Computed values

Q: What does r2SCAN+rVV10 with HSE06 band edges give for Ta2C(10-10)/BiNbO4(110) (remark: this method failed a lab check: a barrier's change between two metals on one substrate)?
A: The electron barrier is 0.51 eV.

Task: estimate the r2SCAN with HSE06 band edges result for V3Ir/InAlAs2(110) (remark: this method failed its lab check).
Answer: electron barrier 0.67 eV and hole barrier 0.69 eV

Q: What does r2SCAN+rVV10 with HSE06 band edges give for Ti5Si3(0001)/GeSb2Te4(0001) (remark: this method failed a lab check: a barrier's change between two metals on one substrate)?
A: The electron barrier is -0.06 eV and the hole barrier is 0.18 eV.

Q: What does r2SCAN+rVV10 with HSE06 band edges give for Sb(0001)/TlInSe2(110) (remark: this method failed a lab check: a barrier's change between two metals on one substrate)?
A: The electron barrier is 0.45 eV.